DFT results

Crystal  Space group  System  Functional  Remark  Result
indium nitride  P6<sub>3</sub>mc  Y replacing In at the I<sub>2</sub> fault, (0001) plane,, defect charge of 0  PBEsol on r2SCAN geometries  not checked against measurements  segregation energy (on the site nearest the fault plane, negative if bound) 0.066 eV; segregation energy (on the lowest site near the fault, negative if bound) 0.007 eV
Os  P63/mmc  Mo on Os's site at the I2 stacking fault on (0001)  PBEsol on r2SCAN geometries  not checked against measurements; the reference site may not be converged  segregation energy (on the site nearest the fault plane, negative if bound) -0.022 eV
zinc selenide  F-43m  Br_Se at the (111) intrinsic stacking fault, defect charge of +1  DFT-r2SCAN  not checked against measurements  segregation energy (on the site nearest the fault plane, negative if bound, from the side of the polar fault on which the guest's energy is lower) -0.011 eV; segregation energy (on the lowest site near the fault, negative if bound, from the side of the polar fault on which the guest's energy is lower) -0.013 eV
CdTe  F-43m  Na on Cd's site at the intrinsic stacking fault on (111), charge -1  HSE06 on r2SCAN geometries  not checked against measurements  segregation energy (on the site nearest the fault plane, negative if bound, from the side of the polar fault on which the guest's energy is lower) -0.008 eV; segregation energy (on the lowest site near the fault, negative if bound, from the side of the polar fault on which the guest's energy is lower) -0.011 eV
SiC  P63mc  interstitial Li at the single Shockley stacking fault (3,1) on (0001), 4H polytype, Zhdanov numbers counted towards the Si face, charge +1  DFT-r2SCAN  not checked against measurements  segregation energy (on the lowest site in or beside the fault, negative if bound, from the side of the polar fault on which the guest's energy is lower) 0.011 eV
zinc telluride  F-43m  F_Te at the (111) intrinsic stacking fault, defect charge of +1  PBEsol on r2SCAN geometries  not checked against measurements  segregation energy (on the site nearest the fault plane, negative if bound, from the side of the polar fault on which the guest's energy is lower) 0.000 eV
rhodium  Fm-3m  Se substituting for Rh at the (111) coherent twin boundary  DFT-r2SCAN  not checked against measurements  segregation energy (on the site nearest the fault plane, negative if bound) -0.093 eV
aluminum  Fm-3m  interstitial N atom at a coherent twin interface on the (111) plane  r2SCAN (VASP)  not checked against measurements  segregation energy (on the lowest site in the fault, negative if bound) -0.017 eV
carbon  Fd-3m  As_C at the (111) intrinsic stacking fault, defect charge of +1  r2SCAN (VASP)  not checked against measurements  segregation energy (on the site nearest the fault plane, negative if bound) -0.452 eV
nickel monoaluminide  Pm-3m  substitutional Hf on the Al sublattice at an anti-phase boundary on (110), R = 1/2[1-11], after in-plane sliding away from the ideal structure  DFT-r2SCAN  not checked against measurements  segregation energy (on the site nearest the fault plane, negative if bound) -0.193 eV
Mo  Im-3m  Zr on Mo's site at the top of the slip by 1/2[1-11] on (110)  DFT-r2SCAN  not checked against measurements  segregation energy (on the site nearest the fault plane, negative if bound) -0.298 eV; change in the fault energy per 1% of sites (estimated for a dilute random solution) -7.6 mJ/m²
copper  Fm-3m  Pb_Cu at the ESF on the (111) plane  DFT-r2SCAN  not checked against measurements  segregation energy (on the site nearest the fault plane, negative if bound) -0.089 eV